Simulation summary

HSE gives NaBrF2 (space group R-3m) (-3.6% biaxial strain in the (0001) plane, other dimensions held) a calculated band gap of 3.00 eV.

HSE gives Ge3SiC4 (space group P-6m2) (+2% uniaxial strain along [11-20]) a calculated band gap of 2.21 eV.

HSE predicts that ST12 Ge (-1.5% biaxial strain in the (100) plane) has a calculated band gap of 1.06 eV.

optB86b-vdW gives the Ir-Ag compound IrAg7 (space group Fm-3m) a calculated band gap of 0.00 eV.